trigonal HfSSe7Sn3 in P3m1, neutral V_Se (site 2 of 7), supercell size: 36 atoms, reference: pure elements | r²SCAN+D3(BJ) | energy of formation 4.1 eV
hexagonal GaMgPt2 in P63/mmc, neutral V_Ga, supercell size: 32 atoms | DFT-HSE06 | N(E) within ~0.4 eV of EF 0.306 states/eV per atom
monoclinic Bi4Sb2Se4Te5 in Cm | DFT (LDA) | average volume per atom 30 A^3/atom
orthorhombic Au2Ca5Sn in Fmmm, neutral Sn_Ca (site 1 of 3), supercell size: 32 atoms | TM | N(E) within ~0.4 eV of EF 0.635 states/eV per atom